formula, symmetry, case, theory, result
cubic Cr2ZnTe4, No. 227, "(110) surface, terminated by a half layer of Te over Cr", r2SCAN+rVV10, work function 4.74 eV
Mg3HgS4, P-43m, "S on Hg's site, in the growth that favours it most", r2SCAN with HSE06 band edges, formation energy for EF in the middle of the band gap 2.23 eV